Compound	Space group	Case	Theory	Calculated highest occupied to lowest unoccupied eigenvalue gap [eV]
ZrS3 (zirconium trisulfide)	P2_1/m, monoclinic	Zn substituting for Zr (Zn_Zr), 1/8 substitution	rVV10	0.316
SnGe8Si3	P3m1	As substituting for Ge (site 1 of 8), 1 in 32	HSE06	0.000
ordered W0.5Mo0.5S1.5Se0.5	P-1, triclinic	Sb substituting for Mo (Sb_Mo), 1/4 substitution	r2SCAN+D3(BJ)	0.000
GeS2	I-42d	Nb substituting for Ge, 1 in 10	GW (G0W0 from HSE06)	1.998